Simulation summary

MgO, N incorporated on the O sublattice (N_O) / HSE06 (remark: N_O(+4) may not be converged; shallow levels aren't counted) / highest stable charge: 4 e
orthorhombic CaLaIr₂Ga (101) (Imm2), half a plane of Ga termination above La / r2SCAN / work function: 2.69 eV
tetragonal Mg₇Sn (001) (I4/mmm), MgSn termination above 2 Mg and, on the other side, 2 Mg termination above 2 Mg and 2 Mg / r2SCAN / mean surface energy: 0.71 J/m² / mean tensile surface stress averaged over directions: 1.3 N/m
cubic Ag₃Sb₄F₂₄ (100) (I-43d), 2 F (out of Sb₂F₄) termination above 2 F, 2 F, Sb₂F₂ (out of Sb₂F₄) and 4 F / r2SCAN (remark: The work function lies outside the usual range, so it may be wrong) / work function: 9.05 eV
Heusler LuPd2In (Fm-3m), (111) surface, ending in In over Pd and, on the other side, ending in Pd over Lu / r2SCAN / mean surface energy: 1.46 J/m² / mean tensile surface stress averaged over directions: 0.8 N/m
tetragonal KAgO (I4/mmm), Ni incorporated on the Ag sublattice (Ni_Ag), Δμ at the growth limit of lowest defect ΔHf / r2SCAN with HSE06 band edges / formation energy with Fermi level in mid gap: 1.14 eV
2H-AgCoO₂ (P6₃/mmc), Co interstitial (Coᵢ) / r2SCAN with HSE06 band edges (remark: further charges may be stable) / zero phonon line (electron capture at charge +1): 1.53 eV / relaxation energy (electron capture at charge +1): 0.08 eV / emission peak if radiative (electron capture at charge +1): 1.45 eV / emission width at 300 K (electron capture at charge +1): 0.15 eV
L-LiTa₃O₈ (101), 8 O termination above LiTa₃, from the bulk band edges / HSE06 / ionization energy: 9.95 eV
GaN, B migration by the vacancy mechanism, wurtzite, on Ga's site, paired with a vacancy of Ga, charge -3 / r2SCAN (remark: this method missed its lab check) / migration barrier (in all three dimensions): 2.06 eV
rhombohedral Ag₆IrCl₁₂ (R-3) / r2SCAN+rVV10 / exfoliation energy without relaxing the layer: 23.0 meV/Å² / layer spacing in the crystal: 3.95 Å / shortest contact between layers: 3.03 Å
orthorhombic ZnGeAsP (001) (I2₁2₁2₁), half a plane of As termination above ZnGe / r2SCAN / surface energy: 0.83 J/m2
trigonal BaRu₂O₆ (10-11) (P-31m), 2 O termination above Ru, from the bulk band edges / HSE06 / ionization energy: 6.75 eV
Heusler Rh₂MnSn (Fm-3m), neutral vacant Rh site (Va_Rh), Rh-rich growth conditions / r2SCAN / formation energy: 0.93 eV
rhombohedral V₅Al₂C₃ (01-12) (R-3m), Al termination above V, V, C and VC / r2SCAN / tensile surface stress averaged over directions: 1.6 N/m
CaPtAl (Pnma), dilute Mn solute / r2SCAN (remark: it replaces Al) / heat of solution at saturation: 0.16 eV / change of volume: 2.4 Å³ per solute atom / solute moment: 4.1 μB
Ca4MgSi2N6 (Fddd), Li on Ca's site, site 16g at 0.12 0.12 0.47 / r2SCAN with HSE06 band edges (remark: further charges may be stable) / transition level above valence band (0/-1): 0.44 eV / transition level below conduction band (0/-1): 3.20 eV
rhombohedral CaSn₂N₂ (0001) (R-3m), Sn termination above N, from the bulk band edges / r2SCAN+rVV10 / electron affinity: 4.01 eV
LaCuMgFeO6 (Pc), (010) surface, ending in O over O and La, from the bulk band edges / r2SCAN / ionization energy: 5.66 eV
monoclinic Pt₅P₂ (100) (C2/c), P termination above Pt / r2SCAN / work function: 5.08 eV
rhombohedral RhGeTe₃ (R-3), Sb incorporated on the Te sublattice (Sb_Te) / r2SCAN+rVV10 with HSE06 band edges / unpaired electrons (charge 0): 1 / unpaired electrons (charge -1): 0.00
orthorhombic Cs₅Cd₂Tl₁₁ (001) (Amm2), Tl termination above 2 Cs, Tl, 2 Tl, 2 Cs, 2 Tl (out of CsTl₂) and 2 Cd / r2SCAN / work function: 1.74 eV
triclinic Ba₂P₂TeO₉ (001) (P-1), Te termination above O / r2SCAN / surface energy: 0.55 J/m2
Sr2MgMoO6 (I4/m), La on Sr's site, in the growth that favours it most / r2SCAN with HSE06 band edges (remark: further charges may be stable; Its formation energy is below zero at every Fermi level, so either the crystal takes up this defect in bulk, or a competing phase that would limit it isn't listed) / formation energy with Fermi level at valence band top (charge +1): -3.24 eV / formation energy with Fermi level at valence band top (charge 0): -0.22 eV
huntite-type NdFe₃(BO₃)₄ (11-23), O termination above half a plane of O, Nd, half a plane of B, half a plane of O, O, BO, half a plane of Fe and O, from the bulk band edges / HSE06 (remark: 4f levels left out) / ionization energy: 7.61 eV